DFT results

## gas-phase dissociative ionization e⁻ + FeCp(SiH3)(CO)2 → Fe(SiH3)(CO)2⁺ + Cp + 2 e⁻
PBE0-D3(BJ)//ωB97X-D3(BJ) results
remark: not checked against measurements; the double hybrid and the other functionals disagree
thermochemical threshold energy at 0 K: 11.23 eV

## Ba-alloyed SrTiO3 perovskite with 4 Ba on the Sr sublattice per 8 formula units, one quasi-random cell, stress-free, space group Cc, pseudocubic axes a ≤ b ≤ c
PBEsol results
remark: not checked against measurements; omits the quantum motion that keeps real SrTiO3 non-polar; includes local shifts around the defects
mean polar displacement of Ti along a: 0.071 Å
mean polar displacement of Ti along b: 0.071 Å
mean polar displacement of Ti along c: 0.087 Å

## H2 adsorbed on hydroxylated m-HfO2(-111), 2.3 terminal + 2.3 bridging OH nm⁻², coverage 0.76 per nm², intact
RPBE-D3//r2SCAN+rVV10 results
remark: not checked against measurements
adsorption energy (negative if bound): -0.13 eV

## first transition state in the aqueous cleavage of the Ge-H bond of Ge(SiH3)3-H (a cluster model of SiGe) by F⁻, 3 further explicit waters, etchant at 1 mol/L, direct path with no adduct; at this point: Ge-F forms, Ge-O forms and Ge-H breaks
B3LYP-D4/C-PCM results
Ge-H distance (bond to the leaving group): 2.979 Å
magnitude of the imaginary frequency: 82 cm-1

## gaseous GeH2MeCl, name: chloro(methyl)germane
CCSD(T)//ωB97X-D3(BJ) results
remark: not checked against measurements; the ion is at best metastable
anion vertical detachment energy: 2.04 eV

## Hf in P63/mmc, Y on Hf's site at the I2 stacking fault on (0001)
RPBE on r2SCAN geometries results
remark: not checked against measurements
segregation energy (on the site nearest the fault plane, negative if bound): 0.043 eV

## amorphous InGaZnO4, In atom (bonded to 6 O; 2.54 Å from the defect) at interstitial H (charge -1; as a hydroxyl; nearest metals Zn at 2.1 Å, Ga at 2.4 Å, In at 2.5 Å, Zn at 2.6 Å and Zn at 2.7 Å)
LAK on r2SCAN geometries results
remark: such values missed their lab check, which had only other elements; a learned potential made the glass; metals trap two of the electrons, and in HSE06 such forms are almost never as stable as charge +1; includes a lasting rearrangement of the glass
quadrupole coupling C_Q of ¹¹⁵In: -259 MHz

## an isolated pair of neutral N and Ag atoms, lowest electronic state found, relative to the separate atoms
scalar-relativistic MP2 results
remark: not checked against measurements
interaction energy (1.6 Å apart): 1.123 eV
interaction energy (1.8 Å apart): -0.419 eV
interaction energy (2 Å apart): -0.673 eV

## corundum (aluminium oxide), osmium substitutional on aluminum, net spin 2 μB at charge +3 and 3 μB at charge +2
r2SCAN results
remark: one charge would lose its carrier to a band; such barriers missed their lab check, and real ones can be far lower
classical capture barrier from the configuration-coordinate curves (hole capture at charge +2): 0.39 eV

## amorphous Ga-Zn oxide (Ga:Zn = 1:1), Zn atom (bonded to 4 O; 3.87 Å from the defect) at interstitial H (charge -1; as a hydroxyl; nearest metals Ga at 2.4 Å, Zn at 2.4 Å, Zn at 2.7 Å, Zn at 3.1 Å and Zn at 3.2 Å)
LAK on r2SCAN geometries results
remark: such values missed their lab check; a learned potential made the glass; metals trap two of the electrons, and in HSE06 such forms are almost never as stable as charge +1; includes a lasting rearrangement of the glass; the sign means little, as η is near 1
quadrupole coupling C_Q of ⁶⁷Zn: 11.3 MHz

## AlTiN2 in I41/amd, no. 141, interstitial nickel (Ni_i) diffusion, an ordered alloy
HSE06 on r2SCAN geometries results
remark: not checked against measurements; a hybrid on so coarse a k-mesh is unreliable in a metal
migration barrier (along [100]): 1.25 eV

## single Zr atom on freestanding pristine monolayer 1T-HfS2
r2SCAN+rVV10 results
remark: this method missed its lab check; may not be converged
binding energy (at its deepest site, against the free atom, positive if bound): 4.85 eV
energy relative to the free atom (at the transition state for passing through): -1.70 eV
energy relative to bulk Zr (at its deepest site): 1.11 eV
energy relative to bulk Zr (at the transition state for passing through): 4.26 eV

## a-Si3N4 with 4.3 NH2/nm² and 4.3 NH/nm², RuO4 adsorbed on a full inhibitor layer of acetylacetone (enol) (bound by Hacac + NH2* → C5H7O2* + NH3; 3.4 per nm²), less one molecule per cell,, 1.16 nm² cell, gas at 10 Pa
transition-state theory on rev-vdW-DF2//r2SCAN+rVV10 results
remark: not checked against measurements; one patch of a glass that a learned potential made; the slab has a lower form; with estimated vibrations
log10 of the equilibrium fractional coverage by the intact molecule, ignoring reactions (250 °C): -7.6

## α-quartz SiO2 in P3221, C on O's site next to Mg on Si's site, charge 0, spin 1, about C1 symmetry, nucleus: O with 2 Si at 1.61 to 1.62 Å, 3.09 Å from the atom with the most spin
DD-PBE0 on HSE06 geometries results
remark: the ground state is unsure
isotropic ¹⁷O hyperfine coupling a: -5.12 MHz
axial ¹⁷O hyperfine coupling b (A∥ = a + 2b): -1.00 MHz
quadrupole coupling eQVzz/h of ¹⁷O: -5.57 MHz
net spin on the atom (in its Voronoi cell): 0.016 electrons

## tungsten interstitial in amorphous Ru50Ta50, relaxed from the largest voids, mean over sites
PBEsol on r2SCAN geometries results
remark: not checked against measurements; a learned potential made the glass; some hops end in hardly any well
solution energy at the easiest hop's saddle (against bulk W): 2.53 eV

## an isolated pair of neutral Mg and Cd atoms, lowest electronic state found
scalar-relativistic r2SCAN results
energy of the next electron configuration found above the lowest (1.8 Å apart): 0.07 eV
energy of the next electron configuration found above the lowest (2 Å apart): 0.34 eV
energy of the next electron configuration found above the lowest (2.2 Å apart): 0.62 eV
energy of the next electron configuration found above the lowest (2.4 Å apart): 0.89 eV

## HCl on clean 4H-SiC(11-20), coverage 0.93 per nm², intact
RPBE-D3//r2SCAN+rVV10 results
remark: the same calculation in r2SCAN+rVV10 missed its lab check; at best metastable, as a reacted form is lower in r2SCAN+rVV10
adsorption energy (negative if bound): -0.40 eV

## gaseous Fe(chd)(CO), name: carbonyl(1,3-cyclohexadiene)iron
ωB97M-V//ωB97X-D3(BJ) results
remark: not checked against measurements; spin-contaminated
adiabatic electron affinity: 0.73 eV

## a free-standing (101) film of 8 cation layers cut from polar orthorhombic (Pca21) ZrO2, polar axis c, with 3 HCl taken up on each face per 37 Å² cell
r2SCAN+rVV10 results
remark: not checked against measurements; includes the effect of the field from its faces' net charge; it may have no barrier to the lower form; only metastable
excess energy per surface area (mean of both faces, relative to the crystal and free HCl at 0 K): 0.032 J/m²
energy relative to the bulk monoclinic (P21/c) phase and free HCl at 0 K: 44.1 meV per cation
energy change from the bare film (per HCl taken up, negative if favorable): -1.628 eV
energy above the lowest structure found for this film: 93 meV per cation

## SiH3Me adsorbed on bare Cu(111), coverage 1.14 per nm², intact
rev-vdW-DF2 results
shortest bond from adsorbate Si to surface Cu: 2.42 Å

## the reaction CH3CH2CH2* → CH3CHCH2* + H* on W(110)
r2SCAN+rVV10//rev-vdW-DF2 results
remark: the same calculation in rev-vdW-DF2 missed its lab check
activation barrier from the adsorbed reactant: 0.24 eV

## Cu adatom on Cu(1 ML)/Ru(0001), pseudomorphic
transition-state theory on RPBE with r2SCAN+rVV10's prefactor results
remark: not checked against measurements; the added element's arrangement is assumed
rate per path of hopping in the easiest direction (25 °C): 9.9e+10 s⁻¹

## the reaction RhO(MeCp)* → Rh(MeCp)* + O* on Rh(111)
optB88-vdW//rev-vdW-DF2 results
remark: the same calculation in rev-vdW-DF2 missed its lab check
activation barrier from the adsorbed reactant: 0.16 eV

## oxidative attack of aqueous H2SO5 on the Si–C bond of the SiF3-CH3 cluster used to model a low-κ organosilicate, 3 further explicit waters, etchant at 1 mol/L, its parts already together, an alternative to the lowest path found, one-step oxidation
ωB97M-V/SMD//B3LYP-D4 results
remark: this method missed its lab check; probably too high, as this functional overestimates saddles with a long O-O bond
Gibbs energy barrier at 25 °C (largest rise from the reactants or any minimum reached first): 170.3 kJ/mol